Q: What does r²SCAN give for the recoil ejection of AlF from the surface of reconstructed amorphous Al2O3 with OH, then OH replaced by F at 5.4 per nm² (AlF incl. shared ligands, outward surface-normal kick, 3 Al-O, 1 F-Al surface bonds, Al 2.24 Å below the top atom, 1.11 nm² cell, 0 K) (remark: a learned potential made the glass)?
A: The mean length of its Al–O bonds with the surface prior to the kick is 1.78 Å, the r(F–Al) of the bond to the substrate prior to the kick is 1.99 Å, the r(Al–F) within the group, before the kick is 1.75 Å, the net charge of the group from Bader analysis before the impulse is 1.59 e, the pre-kick Bader charge of the kicked Al is 2.48 e and the mean Bader charge on the bonded Al neighbors before the kick is 2.49 e.